First-principles data

* hydroxylated anatase TiO2(001), with 4.7 terminal OH per nm², surface Ti atom (bonded to 5 O, and to N of the adsorbate; 1.6 Å below the adsorbate-free surface's top heavy atom) beside intact adsorbed HNMe2, coverage 0.78 per nm²: r2SCAN ΔSCF on r2SCAN+rVV10 geometries (remark: the real surface's full reconstruction is left out; its calibration, in a metal, may not carry over; at best metastable, as a reacted form is lower; less sure for a transition metal in a compound) core-level Ti 2p3/2 binding energy (from the vacuum level of the adsorbate-free surface, calibrated to one measured line) 463.34 eV